Task: estimate the r2SCAN+rVV10 result for the reaction RuO4 → RuO3* + O* at a full inhibitor layer of benzenethiol (bound by PhSH → C6H5* + S* + ½ H2; 1.9 per nm²) on bare Ru(0001) (1.57 nm² cell).
Answer: shorter reacting Ru–O bond distance at the saddle point 2.02 Å, transition-state Ru-O distance of the reacting pairs, longer of the two 2.44 Å and r‡(Ru–Ru) of the reacting pair 2.70 Å